DFT results

Q: What does rev-vdW-DF2 give for an I dopant on a Cl site in BaVO3Cl (space group Pnma) (1 in 8) (remark: doubtful: it includes the strain energy of another functional's geometry)?
A: The energy of substitution is 1.6 eV.

Task: estimate the HISS result for a (001)-oriented surface of TiMoSi (space group Pnma) (16.1 Å film) (remark: doubtful: it includes the strain energy of another functional's geometry).
Answer: specific surface energy 2.8 J/m2

Q: What does r2SCAN+rVV10 give for LuMn2C2 (space group Fddd)?
A: The near-Fermi-level density of states (DOS, window half-width ≈ 0.4 eV) is 0.676 states/eV per atom.

Task: estimate the DFT (PBEsol) result for a B dopant on a C site in Zr2AuC (space group P63/mmc) (1 in 8).
Answer: near-Fermi-level density of states (DOS, window half-width ≈ 0.4 eV) 0.691 states/eV per atom

Q: What does DFT (r2SCAN) give for B2PSb (space group R3m)?
A: The length of lattice vector a is 3.469 Å and the cell parameter along the c axis is 17.08 Å.

Task: estimate the r2SCAN+SOC result for Mg2RhAu (space group Fm-3m).
Answer: volume per atom 16 A^3/atom

Task: estimate the hybrid DFT (HSE06) result for Ni4Fe4CoPd5 (space group Pm).
Answer: near-Fermi-level density of states (DOS, window half-width ≈ 0.4 eV) 0.411 states/eV per atom, spin polarisation near the Fermi level -42.65 % and maximum atom-resolved spin moment 3.364 μ_B

Task: estimate the sX-LDA result for CsBiSTe (space group R3m).
Answer: calculated energy band gap 1.5 eV

Task: estimate the PBEsol+SOC result for H2MnAsO5 (space group C2/c) (remark: not the ground state).
Answer: maximum atom-resolved spin moment 3.610 μ_B and maximum absolute local orbital moment 0.012 μ_B

Q: What does hybrid DFT (HSE06) give for a (10-10)-oriented surface of Ca2Ag6Zn (space group P-3m1) (10.1 Å film)?
A: The E_vac − E_F is 3.2 eV.

Task: estimate the DFT (r2SCAN) result for a (010)-oriented surface of NiAuSn2 (space group Pmmn) (9.0 Å film).
Answer: near-Fermi-level density of states (DOS, window half-width ≈ 0.2 eV) 0.503 states/eV per atom

Q: What does DFT (PBEsol) give for the (11-20) surface of Pt2Zn4AlSi (space group P-6m2) (6.3 Å film)?
A: The near-Fermi-level density of states (DOS, window half-width ≈ 0.2 eV) is 0.339 states/eV per atom.

Q: What does DFT (PBEsol) give for a Tl dopant on a Ga site in LaPdGaAl (space group R3m) (1 in 8)?
A: The near-Fermi-level density of states (DOS, window half-width ≈ 0.4 eV) is 0.686 states/eV per atom.

Q: What does DFT (PBEsol) give for a (001) film of Ag2Cu3Al (about 13 Å thick (on the ordered crystal's own axes), with Co for the outermost Ag)?
A: The near-Fermi-level density of states (DOS, window half-width ≈ 0.2 eV) is 0.693 states/eV per atom, the spin polarisation near the Fermi level is -47.54 % and the maximum atom-resolved spin moment is 1.499 μ_B.

Task: estimate the DFT (r2SCAN) result for HfMoNi6 (space group P-6m2).
Answer: near-Fermi-level density of states (DOS, window half-width ≈ 0.4 eV) 0.692 states/eV per atom

Task: estimate the AM05 result for a neutral Os vacancy in HfOsAs (space group P31m) (27-atom cell).
Answer: near-Fermi-level density of states (DOS, window half-width ≈ 0.4 eV) 0.424 states/eV per atom